First-principles data

Calculations on a vacancy on the nitrogen sublattice in hexagonal GaN (charge +2, spin 1/2, about C3v symmetry, nucleus: N with 4 Ga at 1.89 to 1.98 Å, 1.89 Å from the atom with the most spin, mean of 6 alike) with r²SCAN on HSE06 geometries (remark: this charge is never the stable one; in a test radical the isotropic part was over 25% off the all-electron value) yield a ¹⁴N Fermi contact hyperfine constant of 4.47 MHz and a ¹⁴N anisotropic hyperfine constant b (A∥ = a + 2b) of 1.41 MHz.

Calculations on interstitial O next to interstitial O in β-Si3N4 [P63/m] (charge -1, spin 1/2, about C1 symmetry, nucleus: N with 1 N at 1.36 Å and 2 Si at 1.73 to 1.75 Å, 1.36 Å from the atom with the most spin) with HSE06 yield a ¹⁴N Fermi contact hyperfine constant of -3.09 MHz, a ¹⁴N anisotropic hyperfine constant b (A∥ = a + 2b) of 4.87 MHz, a ∫(ρ↑ − ρ↓) dV over the atom's Voronoi cell of 0.084 electrons and a p contribution to the site's PAW-sphere spin magnetisation of 0.045 electrons.